Simulation summary

compound & system & theory & remark & result \\
\hline
amorphous InGaZnO4 & O atom (bonded to 1 In and 2 Zn; 3.70 Å from the defect) at an O vacancy holding one H (charge -1; as H on metal; the missing O was bonded to 2 In, 1 Ga and 1 Zn; nearest metals In at 1.8 Å, Zn at 1.9 Å, Ga at 2.3 Å, In at 2.6 Å and Zn at 3.0 Å) & LAK on r2SCAN geometries & such values missed their lab check; a learned potential made the glass; it may ionize in a larger cell; metals trap two of the electrons, and in HSE06 such forms are almost never as stable as charge +1 & NQCC C_Q for ¹⁷O 2.42 MHz \\
bare (001) surface of monoclinic ZrO₂ & O atom (in ClMoO2; bonded to Mo, and to Zr of the surface; O-Mo 1.78 Å, O-surface Zr 2.14 Å) of reacted MoO2Cl2 (split into ClMoO2 (on O and Zr) and Cl (on Zr)), coverage 0.93 per nm² & r2SCAN on r2SCAN+rVV10 geometries & the surface is metastable, as it has a lower form; other products may be lower & ground-state QTAIM charge of O -1.05 e; Bader charge of O with the core hole (hole charge included) -0.69 e; ΔN_Bader of the adsorbate (core-hole state minus ground state, overestimates charge transfer) 0.38 \\